First-principles data

## cubic Y2O3, Ca-Ge pair (CaY–GeY), charge +2, spin 1, on the Y site with 6 O at a mean 2.28 Å and the Y site with 6 O at a mean 2.28 Å, about C1 symmetry, nucleus: Ca with 6 O at 2.30 to 2.68 Å, part of the defect, 2.38 Å from the atom with the most spin
DD-PBE0 on HSE06 geometries results
⁴³Ca quadrupolar coupling constant CQ: -4.49 MHz
spin density integrated over the atom's Voronoi cell: -0.004 electrons

## alpha-Al2O3 [#167], Ca-N pair (CaAl–NO), charge +1, spin 1/2, about C1 symmetry, nucleus: Ca with 5 O at 2.09 to 2.50 Å and 1 N at 2.40 Å, part of the defect, 2.4 Å from the atom with the most spin
DD-PBE0 on HSE06 geometries results
remark: this charge is never the stable one
⁴³Ca quadrupolar coupling constant CQ: -6.01 MHz
spin density integrated over the atom's Voronoi cell: -0.001 electrons

## GaN, Ca-In pair (CaGa–InGa), charge +1, spin 1, about Cs symmetry, nucleus: Ca with 5 N at 2.19 to 2.90 Å, part of the defect, 2.26 Å from the atom with the most spin
DD-PBE0 on HSE06 geometries results
⁴³Ca quadrupolar coupling constant CQ: 3.52 MHz
spin density integrated over the atom's Voronoi cell: 0.082 electrons

## β-Ga2O3 [#12], Ca-vacancy pair (CaGa–VO), charge 0, spin 1/2, on the O site with 3 Ga at a mean 1.91 Å and the Ga site with 6 O at a mean 2.00 Å, about C1 symmetry, nucleus: Ca with 5 O at 2.14 to 2.31 Å, part of the defect, 3.21 Å from the atom with the most spin
PBEsol on HSE06 geometries results
remark: this charge is never the stable one
⁴³Ca quadrupolar coupling constant CQ: -7.10 MHz
spin density integrated over the atom's Voronoi cell: 0.082 electrons